Relaxed structures from a DFT study of CH3 adsorbed on Al-terminated θ-CuAl2(001) precovered with 2.2 hfac per nm²

They can include metastable forms and reference structures, such as a clean host or a free molecule. Learned potentials proposed many of the starting structures, and made any amorphous part.

A slab (Al80C21Cu30F24H7O8), relaxed in rev-vdW-DF2 with the first 60 atoms held:
170
Lattice="13.5152 0 0 0 13.5152 0 0 0 25" pbc="T T F"
Al 2.275 0.068 6
Al 5.474 0.428 6
Al 13.447 2.275 6
Al 3.131 2.635 6
Al 7.681 2.771 6
Al 10.88 3.131 6
Al 5.338 4.978 6
Al 8.537 5.338 6
Al 13.087 5.474 6
Al 2.771 5.834 6
Al 10.744 7.681 6
Al 0.428 8.041 6
Al 4.978 8.177 6
Al 8.177 8.537 6
Al 2.635 10.384 6
Al 5.834 10.744 6
Al 10.384 10.88 6
Al 0.068 11.24 6
Al 8.041 13.087 6
Al 11.24 13.447 6
Cu 0 0 7.218
Cu 9.461 1.352 7.218
Cu 5.406 2.703 7.218
Cu 1.352 4.055 7.218
Cu 10.812 5.406 7.218
Cu 6.758 6.758 7.218
Cu 2.703 8.109 7.218
Cu 12.164 9.461 7.218
Cu 8.109 10.812 7.218
Cu 4.055 12.164 7.218
Al 3.987 0.924 8.435
Al 7.186 1.284 8.435
Al 11.736 1.419 8.435
Al 1.419 1.779 8.435
Al 9.393 3.627 8.435
Al 12.591 3.987 8.435
Al 3.627 4.122 8.435
Al 6.826 4.482 8.435
Al 1.284 6.33 8.435
Al 4.482 6.69 8.435
Al 9.033 6.826 8.435
Al 12.232 7.186 8.435
Al 6.69 9.033 8.435
Al 9.889 9.393 8.435
Al 0.924 9.529 8.435
Al 4.122 9.889 8.435
Al 12.096 11.736 8.435
Al 1.779 12.096 8.435
Al 6.33 12.232 8.435
Al 9.529 12.591 8.435
Cu 0 0 9.653
Cu 9.461 1.352 9.653
Cu 5.406 2.703 9.653
Cu 1.352 4.055 9.653
Cu 10.812 5.406 9.653
Cu 6.758 6.758 9.653
Cu 2.703 8.109 9.653
Cu 12.164 9.461 9.653
Cu 8.109 10.812 9.653
Cu 4.055 12.164 9.653
Al 5.536 0.424 10.748
Al 5.283 5.015 10.748
Al 10.725 7.729 10.716
Al 8.215 8.56 10.72
Al 0.154 11.232 10.718
Al 10.901 3.136 10.792
Al 8.511 5.277 10.786
Al 2.272 0.06 10.916
Al 13.454 2.292 10.864
Al 3.096 2.623 10.857
Al 7.666 2.706 10.925
Al 13.095 5.474 10.887
Al 2.723 5.875 10.89
Al 0.441 8.013 10.851
Al 4.973 8.171 10.925
Al 2.717 10.375 10.872
Al 5.841 10.715 10.865
Al 10.403 10.901 10.904
Al 8.11 13.093 10.864
Al 11.243 13.454 10.888
Cu 0.01 0.045 12.113
Cu 5.387 2.708 12.128
Cu 10.791 5.473 12.053
Cu 6.803 6.812 12.072
Cu 12.217 9.501 12.103
Cu 8.172 10.866 12.139
Cu 9.463 1.349 12.215
Cu 1.347 4.125 12.175
Cu 2.757 8.125 12.187
Cu 4.072 12.168 12.175
Al 9.118 7.059 12.915
Al 3.751 4.345 13.024
Al 6.84 4.558 13.046
Al 1.018 9.773 12.991
Al 6.415 12.546 12.978
Al 3.971 0.978 13.084
Al 11.771 1.648 13.147
Al 9.396 3.71 13.087
Al 12.135 7.276 13.051
Al 6.881 9.066 13.08
Al 12.253 11.763 13.101
Al 12.488 4.214 13.315
Al 1.067 2.026 13.372
Al 1.548 6.402 13.449
Al 4.693 6.784 13.424
Al 10.009 9.498 13.366
Al 3.967 10.033 13.444
Al 1.813 12.271 13.431
Al 9.296 12.765 13.46
Al 7.213 1.692 13.591
O 2.5 1.296 14.289
O 13.364 6.627 14.302
O 5.498 9.284 14.309
O 10.807 11.996 14.302
O 13.27 1.798 14.703
O 2.961 10.096 14.946
O 8.23 12.744 14.931
C 12.928 5.381 15.006
O 2.383 5.883 14.96
C 10.457 10.731 15.015
C 2.191 0.061 15.077
C 5.157 8.04 15.061
F 4.567 0.07 15.247
F 10.882 6.606 15.31
F 7.554 7.943 15.272
F 12.836 10.702 15.262
C 7.215 2.147 15.533
H 6.853 3.169 15.728
C 13.441 0.95 15.762
C 1.779 5.04 15.815
C 0.992 0.156 15.939
H 8.232 2.055 15.947
C 0.462 4.769 15.853
C 11.767 5.744 15.926
C 6.361 7.652 15.919
C 3.073 9.161 15.911
C 11.642 10.394 15.907
C 9.285 10.836 15.909
C 8.327 11.776 15.861
F 3.733 3.714 16.004
C 4.021 8.215 15.985
C 3.393 13.45 16.001
F 11.1 0.872 16.123
H 6.567 1.444 16.074
F 6.365 6.325 16.182
F 0.819 8.557 16.241
F 11.662 9.086 16.217
F 6.024 11.403 16.235
F 11.064 4.638 16.267
H 0.102 4.045 16.584
F 3.45 12.285 16.643
C 2.759 4.358 16.735
H 9.233 10.084 16.698
C 12.31 1.036 16.752
H 3.953 7.48 16.786
H 1 13.017 16.814
F 3.465 0.919 16.923
C 1.904 9.123 16.862
C 7.191 11.765 16.854
F 12.132 6.358 17.071
F 6.445 8.292 17.102
F 11.691 11.083 17.065
F 12.26 2.264 17.336
F 1.513 10.36 17.258
F 6.98 12.986 17.398
F 2.184 3.443 17.537
F 3.416 5.247 17.524
F 12.396 0.124 17.73
F 7.391 10.895 17.864
F 2.147 8.392 17.967

A slab (Al80C21Cu30F24H7O8), relaxed in rev-vdW-DF2 with the first 60 atoms held:
170
Lattice="13.5152 0 0 0 13.5152 0 0 0 25" pbc="T T F"
Al 2.275 0.068 6
Al 5.474 0.428 6
Al 13.447 2.275 6
Al 3.131 2.635 6
Al 7.681 2.771 6
Al 10.88 3.131 6
Al 5.338 4.978 6
Al 8.537 5.338 6
Al 13.087 5.474 6
Al 2.771 5.834 6
Al 10.744 7.681 6
Al 0.428 8.041 6
Al 4.978 8.177 6
Al 8.177 8.537 6
Al 2.635 10.384 6
Al 5.834 10.744 6
Al 10.384 10.88 6
Al 0.068 11.24 6
Al 8.041 13.087 6
Al 11.24 13.447 6
Cu 0 0 7.218
Cu 9.461 1.352 7.218
Cu 5.406 2.703 7.218
Cu 1.352 4.055 7.218
Cu 10.812 5.406 7.218
Cu 6.758 6.758 7.218
Cu 2.703 8.109 7.218
Cu 12.164 9.461 7.218
Cu 8.109 10.812 7.218
Cu 4.055 12.164 7.218
Al 3.987 0.924 8.435
Al 7.186 1.284 8.435
Al 11.736 1.419 8.435
Al 1.419 1.779 8.435
Al 9.393 3.627 8.435
Al 12.591 3.987 8.435
Al 3.627 4.122 8.435
Al 6.826 4.482 8.435
Al 1.284 6.33 8.435
Al 4.482 6.69 8.435
Al 9.033 6.826 8.435
Al 12.232 7.186 8.435
Al 6.69 9.033 8.435
Al 9.889 9.393 8.435
Al 0.924 9.529 8.435
Al 4.122 9.889 8.435
Al 12.096 11.736 8.435
Al 1.779 12.096 8.435
Al 6.33 12.232 8.435
Al 9.529 12.591 8.435
Cu 0 0 9.653
Cu 9.461 1.352 9.653
Cu 5.406 2.703 9.653
Cu 1.352 4.055 9.653
Cu 10.812 5.406 9.653
Cu 6.758 6.758 9.653
Cu 2.703 8.109 9.653
Cu 12.164 9.461 9.653
Cu 8.109 10.812 9.653
Cu 4.055 12.164 9.653
Al 13.435 2.32 10.705
Al 10.921 3.152 10.715
Al 2.852 5.828 10.711
Al 0.145 11.23 10.724
Al 7.949 13.137 10.71
Al 3.142 2.603 10.847
Al 8.524 5.267 10.803
Al 8.233 8.509 10.75
Al 10.396 10.902 10.825
Al 11.235 13.444 10.833
Al 2.279 0.064 10.897
Al 5.403 0.474 10.902
Al 7.671 2.741 10.94
Al 5.404 4.964 10.865
Al 13.12 5.488 10.913
Al 10.822 7.663 10.868
Al 0.441 8.031 10.882
Al 4.963 8.169 10.909
Al 2.673 10.397 10.877
Al 5.788 10.732 10.851
Cu 13.488 0.066 12.063
Cu 9.518 1.388 12.089
Cu 1.414 4.094 12.101
Cu 2.71 8.174 12.12
Cu 8.078 10.829 12.116
Cu 5.456 2.719 12.189
Cu 10.911 5.444 12.159
Cu 6.739 6.748 12.159
Cu 12.177 9.462 12.15
Cu 4.046 12.238 12.186
Al 11.849 1.73 12.896
Al 1.339 1.867 13.037
Al 9.522 3.67 13.028
Al 3.722 4.365 12.995
Al 9.044 6.86 13.012
Al 6.633 9.092 13.044
Al 9.798 9.327 13
Al 12.149 11.764 13.007
Al 6.458 12.469 13.017
Al 9.512 12.631 12.983
Al 1.526 6.337 13.129
Al 0.937 9.78 13.115
Al 1.664 12.324 13.337
Al 12.748 4.125 13.403
Al 6.639 4.623 13.444
Al 4.502 6.876 13.435
Al 12.077 7.378 13.446
Al 3.745 10.154 13.408
Al 4.251 1.003 13.46
Al 7.413 1.376 13.454
O 2.55 1.231 14.313
O 8.182 3.898 14.31
O 0.079 6.597 14.297
O 5.206 9.423 14.278
C 10.84 12.224 14.679
O 2.5 9.941 14.772
O 5.621 4.67 14.941
O 5.088 0.502 14.976
C 13.196 5.365 15.04
O 11.173 7.584 14.993
C 2.119 13.499 15.018
C 7.861 2.658 15.081
C 4.924 8.182 15.068
H 11.401 11.385 15.147
H 9.834 12.037 15.12
H 11.206 13.161 15.126
F 7.304 8.27 15.193
F 0.053 1.178 15.336
F 10.262 2.521 15.273
F 2.054 5.246 15.3
C 2.682 9.076 15.807
C 4.488 13.169 15.828
C 0.964 0.343 15.947
C 5.763 3.76 15.927
C 0.847 4.996 15.945
C 12.021 5.55 15.923
C 11.165 6.585 15.889
C 3.172 12.89 15.864
C 9.07 2.33 15.951
C 6.727 2.832 16.009
C 6.147 8.066 15.964
C 3.741 8.264 15.953
F 6.45 11.852 16.019
F 8.859 6.166 16.154
F 0.347 8.966 16.204
F 9.041 1.033 16.344
F 3.522 3.144 16.336
F 0.813 3.691 16.272
F 0.284 12.739 16.309
F 6.255 6.881 16.563
H 2.816 12.161 16.591
H 11.88 4.778 16.682
C 5.468 12.489 16.749
H 6.681 2.116 16.829
C 9.976 6.625 16.817
H 3.759 7.592 16.814
C 1.562 9.146 16.812
C 4.618 3.738 16.907
F 6.206 9.018 16.919
F 1.33 0.973 17.081
F 9.183 3.084 17.065
F 0.917 5.698 17.093
F 9.692 7.881 17.227
F 4.23 4.985 17.277
F 1.506 10.375 17.398
F 4.898 11.567 17.545
F 6.119 13.379 17.543
F 1.676 8.236 17.791
F 10.126 5.85 17.908
F 4.898 3.043 18.028

A slab (Al80C21Cu30F24H7O8), relaxed in rev-vdW-DF2 with the first 60 atoms held:
170
Lattice="13.5152 0 0 0 13.5152 0 0 0 25" pbc="T T F"
Al 2.275 0.068 6
Al 5.474 0.428 6
Al 13.447 2.275 6
Al 3.131 2.635 6
Al 7.681 2.771 6
Al 10.88 3.131 6
Al 5.338 4.978 6
Al 8.537 5.338 6
Al 13.087 5.474 6
Al 2.771 5.834 6
Al 10.744 7.681 6
Al 0.428 8.041 6
Al 4.978 8.177 6
Al 8.177 8.537 6
Al 2.635 10.384 6
Al 5.834 10.744 6
Al 10.384 10.88 6
Al 0.068 11.24 6
Al 8.041 13.087 6
Al 11.24 13.447 6
Cu 0 0 7.218
Cu 9.461 1.352 7.218
Cu 5.406 2.703 7.218
Cu 1.352 4.055 7.218
Cu 10.812 5.406 7.218
Cu 6.758 6.758 7.218
Cu 2.703 8.109 7.218
Cu 12.164 9.461 7.218
Cu 8.109 10.812 7.218
Cu 4.055 12.164 7.218
Al 3.987 0.924 8.435
Al 7.186 1.284 8.435
Al 11.736 1.419 8.435
Al 1.419 1.779 8.435
Al 9.393 3.627 8.435
Al 12.591 3.987 8.435
Al 3.627 4.122 8.435
Al 6.826 4.482 8.435
Al 1.284 6.33 8.435
Al 4.482 6.69 8.435
Al 9.033 6.826 8.435
Al 12.232 7.186 8.435
Al 6.69 9.033 8.435
Al 9.889 9.393 8.435
Al 0.924 9.529 8.435
Al 4.122 9.889 8.435
Al 12.096 11.736 8.435
Al 1.779 12.096 8.435
Al 6.33 12.232 8.435
Al 9.529 12.591 8.435
Cu 0 0 9.653
Cu 9.461 1.352 9.653
Cu 5.406 2.703 9.653
Cu 1.352 4.055 9.653
Cu 10.812 5.406 9.653
Cu 6.758 6.758 9.653
Cu 2.703 8.109 9.653
Cu 12.164 9.461 9.653
Cu 8.109 10.812 9.653
Cu 4.055 12.164 9.653
Al 5.55 0.418 10.726
Al 13.354 2.325 10.71
Al 5.325 5.023 10.704
Al 2.812 5.855 10.715
Al 8.258 8.531 10.711
Al 0.124 11.212 10.749
Al 2.286 0.089 10.825
Al 3.125 2.632 10.832
Al 8.547 5.306 10.848
Al 0.415 7.97 10.802
Al 7.684 2.767 10.898
Al 10.809 3.177 10.902
Al 13.077 5.443 10.939
Al 10.81 7.667 10.865
Al 5.01 8.191 10.913
Al 2.713 10.366 10.868
Al 5.846 10.734 10.882
Al 10.368 10.871 10.91
Al 8.079 13.1 10.876
Al 11.194 13.434 10.852
Cu 13.483 0.017 12.116
Cu 5.378 2.768 12.063
Cu 1.408 4.091 12.089
Cu 6.82 6.797 12.1
Cu 8.115 10.877 12.121
Cu 9.451 1.425 12.186
Cu 10.862 5.422 12.188
Cu 2.801 8.147 12.159
Cu 12.146 9.45 12.159
Cu 4.067 12.165 12.151
Al 3.739 4.433 12.895
Al 4.033 0.952 13.005
Al 11.864 1.657 13.018
Al 1.398 1.82 12.984
Al 6.745 4.57 13.037
Al 1.411 6.375 13.026
Al 9.127 7.069 12.995
Al 0.936 9.562 13.012
Al 12.041 11.793 13.046
Al 1.687 12.03 12.999
Al 6.929 9.04 13.128
Al 6.341 12.482 13.115
Al 7.069 1.512 13.339
Al 4.64 6.827 13.402
Al 12.043 7.327 13.445
Al 9.908 9.579 13.435
Al 3.964 10.08 13.447
Al 9.153 12.856 13.409
Al 9.657 3.705 13.458
Al 12.819 4.079 13.454
O 7.957 3.934 14.312
O 0.07 6.602 14.309
O 5.482 9.3 14.297
O 10.614 12.125 14.28
C 2.727 1.412 14.68
O 7.909 12.646 14.774
O 11.024 7.37 14.941
C 7.525 2.69 15.02
O 10.495 3.202 14.973
C 5.085 8.067 15.04
O 3.056 10.278 14.992
H 3.279 0.568 15.149
H 1.718 1.236 15.118
H 3.1 2.346 15.127
C 13.267 5.363 15.081
C 10.329 10.883 15.068
F 12.709 10.966 15.194
F 5.46 3.886 15.335
F 2.152 5.229 15.271
F 7.459 7.949 15.298
C 9.893 2.357 15.828
C 8.089 11.781 15.809
C 8.577 2.082 15.866
C 6.369 3.05 15.947
C 11.167 6.461 15.927
C 6.252 7.702 15.944
C 3.911 8.248 15.923
C 3.052 9.281 15.89
F 11.859 1.046 16.027
C 0.962 5.037 15.95
C 12.134 5.535 16.01
C 11.551 10.766 15.966
C 9.146 10.967 15.954
F 0.747 8.859 16.163
F 5.753 11.665 16.202
F 5.687 1.932 16.308
F 0.936 3.74 16.344
F 8.927 5.843 16.333
F 6.219 6.398 16.276
H 8.221 1.355 16.596
F 11.658 9.581 16.565
H 3.774 7.477 16.683
C 10.873 1.681 16.753
H 12.089 4.82 16.83
C 1.864 9.321 16.821
H 9.163 10.292 16.813
C 6.968 11.85 16.812
C 10.021 6.437 16.906
F 11.613 11.719 16.919
F 6.735 3.679 17.082
F 1.075 5.791 17.064
F 6.324 8.407 17.09
F 1.581 10.577 17.229
F 9.632 7.683 17.278
F 6.906 13.08 17.394
F 10.303 0.758 17.548
F 11.518 2.574 17.548
F 7.082 10.944 17.794
F 2.019 8.548 17.913
F 10.301 5.74 18.026

A slab (Al80C20Cu30F24H4O8), relaxed in rev-vdW-DF2 with the first 60 atoms held:
166
Lattice="13.5152 0 0 0 13.5152 0 0 0 25" pbc="T T F"
Al 2.275 0.068 6
Al 5.474 0.428 6
Al 13.447 2.275 6
Al 3.131 2.635 6
Al 7.681 2.771 6
Al 10.88 3.131 6
Al 5.338 4.978 6
Al 8.537 5.338 6
Al 13.087 5.474 6
Al 2.771 5.834 6
Al 10.744 7.681 6
Al 0.428 8.041 6
Al 4.978 8.177 6
Al 8.177 8.537 6
Al 2.635 10.384 6
Al 5.834 10.744 6
Al 10.384 10.88 6
Al 0.068 11.24 6
Al 8.041 13.087 6
Al 11.24 13.447 6
Cu 0 0 7.218
Cu 9.461 1.352 7.218
Cu 5.406 2.703 7.218
Cu 1.352 4.055 7.218
Cu 10.812 5.406 7.218
Cu 6.758 6.758 7.218
Cu 2.703 8.109 7.218
Cu 12.164 9.461 7.218
Cu 8.109 10.812 7.218
Cu 4.055 12.164 7.218
Al 3.987 0.924 8.435
Al 7.186 1.284 8.435
Al 11.736 1.419 8.435
Al 1.419 1.779 8.435
Al 9.393 3.627 8.435
Al 12.591 3.987 8.435
Al 3.627 4.122 8.435
Al 6.826 4.482 8.435
Al 1.284 6.33 8.435
Al 4.482 6.69 8.435
Al 9.033 6.826 8.435
Al 12.232 7.186 8.435
Al 6.69 9.033 8.435
Al 9.889 9.393 8.435
Al 0.924 9.529 8.435
Al 4.122 9.889 8.435
Al 12.096 11.736 8.435
Al 1.779 12.096 8.435
Al 6.33 12.232 8.435
Al 9.529 12.591 8.435
Cu 0 0 9.653
Cu 9.461 1.352 9.653
Cu 5.406 2.703 9.653
Cu 1.352 4.055 9.653
Cu 10.812 5.406 9.653
Cu 6.758 6.758 9.653
Cu 2.703 8.109 9.653
Cu 12.164 9.461 9.653
Cu 8.109 10.812 9.653
Cu 4.055 12.164 9.653
Al 10.727 7.726 10.716
Al 8.213 8.558 10.728
Al 0.151 11.23 10.713
Al 5.534 0.414 10.766
Al 3.08 2.62 10.846
Al 7.691 2.788 10.8
Al 10.91 3.139 10.792
Al 5.295 5.017 10.769
Al 8.524 5.323 10.825
Al 0.438 8.007 10.848
Al 5.831 10.688 10.832
Al 2.264 0.057 10.909
Al 13.456 2.29 10.865
Al 13.088 5.471 10.889
Al 2.726 5.872 10.889
Al 4.972 8.153 10.935
Al 2.711 10.371 10.872
Al 10.408 10.889 10.913
Al 8.12 13.082 10.877
Al 11.255 13.435 10.879
Cu 0.009 0.049 12.111
Cu 5.354 2.724 12.11
Cu 10.78 5.462 12.064
Cu 6.807 6.79 12.09
Cu 12.221 9.492 12.103
Cu 9.502 1.344 12.162
Cu 1.34 4.128 12.174
Cu 2.753 8.12 12.185
Cu 8.188 10.856 12.157
Cu 4.058 12.162 12.17
Al 9.127 7.082 12.926
Al 3.738 4.354 13.027
Al 1.018 9.764 12.993
Al 6.378 12.381 13.007
Al 3.94 0.985 13.065
Al 7.156 1.387 13.093
Al 11.771 1.646 13.148
Al 9.385 3.658 13.111
Al 6.84 4.496 13.093
Al 12.131 7.269 13.053
Al 6.849 9.063 13.064
Al 12.315 11.739 13.124
Al 12.479 4.211 13.322
Al 1.048 2.035 13.379
Al 1.541 6.403 13.449
Al 4.705 6.781 13.444
Al 10.025 9.508 13.392
Al 3.942 10.03 13.444
Al 1.806 12.275 13.427
Al 9.357 12.775 13.45
O 2.49 1.31 14.28
O 13.361 6.628 14.307
O 5.476 9.299 14.307
O 10.865 11.991 14.298
O 13.269 1.791 14.72
O 2.917 10.067 14.936
C 12.924 5.381 15.01
O 2.38 5.876 14.956
C 10.478 10.749 15.034
O 8.39 12.906 14.968
C 2.203 0.069 15.066
C 5.155 8.057 15.074
F 4.582 0.159 15.214
F 10.879 6.607 15.32
F 7.554 7.976 15.263
F 12.854 10.654 15.287
C 13.456 0.943 15.776
C 1.775 5.037 15.815
C 1.012 0.152 15.941
C 0.458 4.768 15.855
C 11.765 5.744 15.933
C 6.367 7.72 15.938
C 3.054 9.153 15.918
C 11.65 10.393 15.935
C 9.305 10.914 15.922
C 8.418 11.923 15.881
F 3.728 3.71 16.009
C 4.019 8.225 16
C 3.418 13.465 15.974
F 11.122 0.834 16.17
F 6.114 11.515 16.173
F 11.063 4.639 16.276
F 6.377 6.413 16.278
F 0.811 8.536 16.306
F 11.632 9.089 16.265
H 0.098 4.046 16.588
F 3.523 12.277 16.566
C 2.754 4.356 16.737
H 9.193 10.151 16.695
C 12.336 1.024 16.779
H 3.972 7.505 16.816
C 7.242 11.959 16.825
H 1.033 13.013 16.815
F 3.468 0.896 16.934
C 1.903 9.125 16.891
F 12.134 6.359 17.077
F 6.462 8.434 17.079
F 11.717 11.098 17.082
F 12.278 2.26 17.348
F 1.513 10.37 17.266
F 6.973 13.212 17.252
F 2.179 3.443 17.54
F 3.41 5.247 17.524
F 12.451 0.127 17.768
F 7.404 11.17 17.905
F 2.174 8.422 18.008
